{"compound": "NbMo6", "space_group": "Fmmm", "method": "HSE", "volume [Å³ per atom]": 15.7}
{"compound": "C11H12FIN4O3", "space_group": "P1", "system": "at 0.5 GPa", "method": "r²SCAN+D3(BJ)", "hole mass (harmonic mean over directions) [m_e]": 2.220}
{"compound": "Sc2S2Se", "space_group": "Immm", "method": "GGA-PBEsol", "static dielectric constant": 20.8}
{"compound": "YbMn2Pb2", "space_group": "I4/mmm", "method": "MACE-MPA-0 (machine-learned potential)", "remark": "not the ground state; without LO-TO splitting", "highest zone-center phonon [cm⁻¹]": 178}